Simulation summary

## α-cristobalite SiO2(101) at a coverage of 4.9 Cl nm⁻², reaction MoOCl4 → MoOCl4* (with its Mo=O added across a bond of the surface's Si, which opens), 1.63 nm² cell, gas at 10 Pa
transition-state theory on optB88-vdW//r²SCAN+rVV10 results
remark: r2SCAN+rVV10 missed its lab check on sticking probabilities; the product can fall back, so it assumes a further step that takes 1 s; with estimated vibrations
log10 of the net rate per site in s⁻¹ at 150 °C, for this reaction in the absence of competing ones: -31.0
log10 of the net rate per site in s⁻¹ at 250 °C, for this reaction in the absence of competing ones: -27.7
log10 of the net rate per site in s⁻¹ at 350 °C, for this reaction in the absence of competing ones: -25.4
log10 of the net rate per site in s⁻¹ at 450 °C, for this reaction in the absence of competing ones: -23.8

## bare W(110) surface, reaction SiH3(NiPr2) → SiH2(NiPr2)* + H* (SiH3(NiPr2) = (diisopropylamino)silane) at a full inhibitor layer of aniline (bound by aniline → C6H6N* + ½ H2; 2.7 per nm²), 1.48 nm² cell, gas at 10 Pa
transition-state theory on r²SCAN+rVV10 results
remark: not checked against measurements; a higher saddle may lie on the way; an unconfirmed saddle; assumes that the H is carried off; with estimated vibrations
log10 of the net rate per site in s⁻¹ at 150 °C, for this reaction in the absence of competing ones: 4.3
log10 of the net rate per site in s⁻¹ at 250 °C, for this reaction in the absence of competing ones: 4.3
log10 of the net rate per site in s⁻¹ at 350 °C, for this reaction in the absence of competing ones: 4.3

## clean TiN(100) surface, reaction Ru(EtCp)2 → C14H17Ru* + H* (by C-H scission, on the surface's metal atoms; Ru(EtCp)2 = bis(ethylcyclopentadienyl)ruthenium) at a full inhibitor layer of p-toluidine (bound by toluidine → C7H8N* + ½ H2; 5.6 per nm²), less one molecule per cell,, 1.78 nm² cell, gas at 10 Pa
transition-state theory on optB88-vdW//r²SCAN+rVV10 results
remark: not checked against measurements; from a constrained structure, not a true saddle; the final products' energy is unknown; with estimated vibrations
log10 of the net rate per site in s⁻¹ at 150 °C, for this reaction in the absence of competing ones: -40.2
log10 of the net rate per site in s⁻¹ at 250 °C, for this reaction in the absence of competing ones: -32.7
log10 of the net rate per site in s⁻¹ at 350 °C, for this reaction in the absence of competing ones: -27.6

## bare Ru(0001) surface, reaction Cu(hfac)2 → Cu(hfac)* + hfac* (Cu(hfac)2 = bis(hexafluoroacetylacetonato)copper) at a full inhibitor layer of (dimethylamino)trimethylsilane (bound by SiMe3(NMe2) → SiC5H14N* + ½ H2; 1.9 per nm²), less one molecule per cell,, 1.57 nm² cell, gas at 10 Pa
transition-state theory on optB88-vdW//r²SCAN+rVV10 results
remark: not checked against measurements; from a constrained structure, not a true saddle; with estimated vibrations
log10 of the net rate per site in s⁻¹ at 150 °C, for this reaction in the absence of competing ones: 4.1
log10 of the net rate per site in s⁻¹ at 250 °C, for this reaction in the absence of competing ones: 4.0
log10 of the net rate per site in s⁻¹ at 350 °C, for this reaction in the absence of competing ones: 4.0

## bare Cu(111) surface, reaction CoCp(CO)2 → Co(CO)2* + C5H5* (CoCp(CO)2 = dicarbonyl(cyclopentadienyl)cobalt) at a full inhibitor layer of aniline (bound by aniline → C6H6N* + ½ H2; 5.4 per nm²), 1.48 nm² cell, gas at 10 Pa
transition-state theory on r²SCAN+rVV10 results
remark: not checked against measurements; a surface atom is drawn up, over an unknown barrier; from a constrained structure, not a true saddle; its electronic state is in doubt; the final products' energy is unknown; with estimated vibrations
log10 of the net rate per site in s⁻¹ at 150 °C, for this reaction in the absence of competing ones: -35.5
log10 of the net rate per site in s⁻¹ at 250 °C, for this reaction in the absence of competing ones: -28.8
log10 of the net rate per site in s⁻¹ at 350 °C, for this reaction in the absence of competing ones: -24.3

## Si0.5Ge0.5(100)-(2×1) with the dangling bond of each dimer atom saturated by one H, reaction MoO2Cl2 → MoO2Cl2* (in which the surface's Ge-Si bond parts), 1.22 nm² cell, gas at 10 Pa
transition-state theory on r²SCAN+rVV10 results
remark: this method missed its lab check on sticking probabilities; a spin crossing wasn't calculated; a structure isn't fully relaxed; one random arrangement of the alloy; the product can fall back, so it assumes a further step that takes 1 s; with estimated vibrations
log10 of the net rate per site in s⁻¹ at 150 °C, for this reaction in the absence of competing ones: -6.8
log10 of the net rate per site in s⁻¹ at 250 °C, for this reaction in the absence of competing ones: -5.6
log10 of the net rate per site in s⁻¹ at 350 °C, for this reaction in the absence of competing ones: -5.1
log10 of the net rate per site in s⁻¹ at 450 °C, for this reaction in the absence of competing ones: -6.0

## hexagonal La2O3(0001) surface with a hydroxyl density of 10.0 OH/nm², reaction [C4H9S]* + MoO2Cl2 → Cl* + [C4H9S]MoO2Cl at a full inhibitor layer of butanethiol (bound by BuSH + OH* → C4H9S* + H2O; 5.8 per nm²), less one molecule per cell,, 1.20 nm² cell, gas at 10 Pa
transition-state theory on rev-vdW-DF2//r²SCAN+rVV10 results
remark: not checked against measurements; from a constrained structure, not a true saddle; other bonds change too; the products lie above the transition state; the slab has a lower form; the surface has many forms, and lower ones may exist; with estimated vibrations
log10 of the net rate per site in s⁻¹ at 250 °C, for this reaction in the absence of competing ones: 0.3
log10 of the net rate per site in s⁻¹ at 400 °C, for this reaction in the absence of competing ones: -0.1
log10 of the net rate per site in s⁻¹ at 550 °C, for this reaction in the absence of competing ones: -0.3

## bare cubic TaN(100), distorted, reaction [C2H5O]* + HfCl4 → Cl* + [C2H5O]HfCl3 at a full inhibitor layer of ethanol (bound by EtOH → C2H5O* + ½ H2; 7.8 per nm²), 1.54 nm² cell, gas at 10 Pa
transition-state theory on optB88-vdW//r²SCAN+rVV10 results
remark: not checked against measurements; a structure isn't fully relaxed; from a constrained structure, not a true saddle; its electronic state is in doubt; the final products' energy is unknown; the ideal slab's distortion is peculiar to this cell; with estimated vibrations
log10 of the net rate per site in s⁻¹ at 150 °C, for this reaction in the absence of competing ones: -54.6
log10 of the net rate per site in s⁻¹ at 250 °C, for this reaction in the absence of competing ones: -44.4
log10 of the net rate per site in s⁻¹ at 350 °C, for this reaction in the absence of competing ones: -37.4

## OH-terminated amorphous HfO2 (6.7 OH nm⁻²), reaction O-[C3H9Si]* + ZrCp(NMe2)3 → O-Zr(C5H5)(NMe2)2* + [C3H9Si]NMe2 (ZrCp(NMe2)3 = (cyclopentadienyl)tris(dimethylamido)zirconium) at a full inhibitor layer of (dimethylamino)trimethylsilane (bound by SiMe3(NMe2) + H* → SiC3H9* + C2H7N; 2.5 per nm²), 1.19 nm² cell, gas at 10 Pa
transition-state theory on HSE06-D3(BJ)//r²SCAN+rVV10 results
remark: not checked against measurements; a higher saddle may lie on the way; a spectator ligand has slipped on or left its metal; from a constrained structure, not a true saddle; one patch of a glass that a learned potential made; with estimated vibrations
log10 of the net rate per site in s⁻¹ at 150 °C, for this reaction in the absence of competing ones: -31.9
log10 of the net rate per site in s⁻¹ at 250 °C, for this reaction in the absence of competing ones: -26.8
log10 of the net rate per site in s⁻¹ at 350 °C, for this reaction in the absence of competing ones: -23.4

## hydroxylated wurtzite ZnO(0001), with 5.6 bridging OH per nm², reaction [C4H9S]* + Ru(EtCp)2 → EtCp* + [C4H9S]Ru(EtCp) (Ru(EtCp)2 = bis(ethylcyclopentadienyl)ruthenium) at a full inhibitor layer of butanethiol (bound by BuSH + OH* → C4H9S* + H2O; 5.5 per nm²), less one molecule per cell,, 1.44 nm² cell, gas at 10 Pa
transition-state theory on rev-vdW-DF2//r²SCAN+rVV10 results
remark: not checked against measurements; from a constrained structure, not a true saddle; the final products' energy is unknown; the polar slab has an unscreened field; with estimated vibrations
log10 of the net rate per site in s⁻¹ at 150 °C, for this reaction in the absence of competing ones: -63.7
log10 of the net rate per site in s⁻¹ at 250 °C, for this reaction in the absence of competing ones: -51.8
log10 of the net rate per site in s⁻¹ at 350 °C, for this reaction in the absence of competing ones: -43.7

## amorphous Si3N4 with surface densities of 4.3 NH2 and 4.3 NH per nm², reaction N-H* + HfCl4 → N-HfCl3* + HCl at a full inhibitor layer of octylphosphonic acid (bound by OctPO3H2 + NH2* → PC8H18O3* + NH3; 4.3 per nm²), 1.16 nm² cell, gas at 10 Pa
transition-state theory on r²SCAN+rVV10 results
remark: not checked against measurements; from a constrained structure, not a true saddle; its edge-sharing tetrahedra may be unusually reactive; one patch of a glass that a learned potential made; the final products' energy is unknown; the slab has a lower form; with estimated vibrations
log10 of the net rate per site in s⁻¹ at 150 °C, for this reaction in the absence of competing ones: -40.1
log10 of the net rate per site in s⁻¹ at 250 °C, for this reaction in the absence of competing ones: -32.8
log10 of the net rate per site in s⁻¹ at 350 °C, for this reaction in the absence of competing ones: -27.8

## bare Mo(110) surface, reaction MoO2Cl2 → MoOCl2* + O* at a full inhibitor layer of 1-octanethiol (bound by OctSH → C8H17S* + ½ H2; 5.9 per nm²), less one molecule per cell,, 1.54 nm² cell, gas at 10 Pa
transition-state theory on optB88-vdW//r²SCAN+rVV10 results
remark: not checked against measurements; from a constrained structure, not a true saddle; its electronic state is in doubt; the inhibitors move aside, over an unknown barrier; the reference layer relaxed to a lower form; the top may be a constrained point on the way into the layer; with estimated vibrations
log10 of the net rate per site in s⁻¹ at 250 °C, for this reaction in the absence of competing ones: 0.6
log10 of the net rate per site in s⁻¹ at 400 °C, for this reaction in the absence of competing ones: 0.4
log10 of the net rate per site in s⁻¹ at 550 °C, for this reaction in the absence of competing ones: 0.3

## O-Ru(dmpd)*-decorated amorphous TiO2 (4.1 OH per nm²), made by O-H* + Ru(dmpd)2 → O-Ru(dmpd)* + Hdmpd, reaction Ru(dmpd)* + H2 → RuH(dmpd)* + H* (with that H on an atom that held the fragment), 1.46 nm² cell, gas at 10 Pa
transition-state theory on rev-vdW-DF2//r²SCAN+rVV10 results
remark: not checked against measurements; one patch of a glass that a learned potential made; the precursor's own reaction is doubtful; the product can fall back, so it assumes a further step that takes 1 s
log10 of the net rate per site in s⁻¹ at 150 °C, for this reaction in the absence of competing ones: -6.1
log10 of the net rate per site in s⁻¹ at 250 °C, for this reaction in the absence of competing ones: -7.0
log10 of the net rate per site in s⁻¹ at 350 °C, for this reaction in the absence of competing ones: -7.5
log10 of the net rate per site in s⁻¹ at 450 °C, for this reaction in the absence of competing ones: -7.9

## 4H-SiC(0001) slab with every top-layer silicon atom terminated by one hydrogen atom, reaction Ru(tmm)(CO)3 → Ru(tmm)(CO)2* + CO (Ru(tmm)(CO)3 = tricarbonyl(trimethylenemethane)ruthenium), 0.98 nm² cell, gas at 10 Pa
transition-state theory on HSE06-D3(BJ)//r²SCAN+rVV10 results
remark: r2SCAN+rVV10 missed its lab check on sticking probabilities; on the hexagonally stacked one of this polytype's two terraces
log10 of the net rate per site in s⁻¹ at 150 °C, for this reaction in the absence of competing ones: -16.8
log10 of the net rate per site in s⁻¹ at 250 °C, for this reaction in the absence of competing ones: -13.3
log10 of the net rate per site in s⁻¹ at 350 °C, for this reaction in the absence of competing ones: -11.0
log10 of the net rate per site in s⁻¹ at 450 °C, for this reaction in the absence of competing ones: -9.2

## a-WO3 surface (4.1 OH nm⁻²) representing the native oxide of tungsten, reaction O-H* + Mo(PhEt)2 → O-Mo(PhEt)(PhEt·H)* (Mo(PhEt)2 = bis(ethylbenzene)molybdenum), 1.46 nm² cell, gas at 10 Pa
transition-state theory on r²SCAN+rVV10 results
remark: this method missed its lab check on sticking probabilities; a lower path may exist; a spin crossing wasn't calculated; an electron probably moves on adsorption; one patch of a glass that a learned potential made; the adsorbed molecule is an ion; the path runs on past a lower product; the path was followed in a higher electronic state; the product can fall back, so it assumes a further step that takes 1 s; with estimated vibrations
log10 of the net rate per site in s⁻¹ at 150 °C, for this reaction in the absence of competing ones: -9.1
log10 of the net rate per site in s⁻¹ at 250 °C, for this reaction in the absence of competing ones: -7.8
log10 of the net rate per site in s⁻¹ at 350 °C, for this reaction in the absence of competing ones: -8.1
log10 of the net rate per site in s⁻¹ at 450 °C, for this reaction in the absence of competing ones: -9.2

## O-Ru(dmpd)*-decorated amorphous Ta2O5 (4.7 OH per nm²), made by O-H* + Ru(dmpd)2 → O-Ru(dmpd)* + Hdmpd, reaction Ru(dmpd)* + H2 → RuH* + Hdmpd, 1.27 nm² cell, gas at 10 Pa
transition-state theory on ωB97M-V//r²SCAN+rVV10 results
remark: not checked against measurements; one patch of a glass that a learned potential made; the precursor's own reaction is doubtful; the product can fall back, so it assumes a further step that takes 1 s; the reference surface relaxed to a lower form; the saddle covers only part of the step; the slab has a lower form
log10 of the net rate per site in s⁻¹ at 150 °C, for this reaction in the absence of competing ones: -8.4
log10 of the net rate per site in s⁻¹ at 250 °C, for this reaction in the absence of competing ones: -8.9
log10 of the net rate per site in s⁻¹ at 350 °C, for this reaction in the absence of competing ones: -9.3
log10 of the net rate per site in s⁻¹ at 450 °C, for this reaction in the absence of competing ones: -9.6